DFT results

crystal & case & method & remark & result \\
\hline
C-site B complexed with H in the vicinity of the interface between SiO$_{2}$ and basal-plane 4H-SiC & 3.8 Å deep in 4H-SiC, interface 1, Si-face (0001) 4H-SiC/SiO$_{2}$ & HSE06 hybrid DFT & one site in one model; this method missed its lab check & isotropic part of the 29Si hyperfine tensor at the atom with the largest spin, charge state -1 -119.9 MHz \\
Ge vacancy near the interface of HfO$_{2}$/SiO$_{2}$ on Si$_{0.75}$Ge$_{0.25}$(001) pseudomorphically strained to Si & 4.5 Å from interface 4 toward the Si$_{0.75}$Ge$_{0.25}$ bulk, bottom (001) Si$_{0.75}$Ge$_{0.25}$/SiO$_{2}$ boundary, bonds to 1 Ge + 3 Si & HSE06 hybrid DFT & one site in one model; this method missed its lab check & isotropic part of the 29Si hyperfine tensor at the atom with the largest spin, charge state +1 -287.3 MHz \\
O vacancy with added 2 Cl near the interface of SiO2 on Si(001) (model 2) & 0.8 Å deep in Si, measured from interface 1 & HSE06 hybrid DFT & one site in one model; this method missed its lab check & isotropic part of the 29Si hyperfine tensor at the atom with the largest spin, charge state -1 -507.6 MHz \\
N vacancy close to the Si(001)/Si$_{3}$N$_{4}$ interface & 0.5 Å from interface 2 into the Si, bonded to 3 Si atoms & HSE06 hybrid DFT & one site in one model; the carrier is trapped on other atoms nearby; its rebonding leaves an atom further out short of a bond; this method missed its lab check & isotropic part of the 29Si hyperfine tensor at the atom with the largest spin, charge state 0 -212.2 MHz \\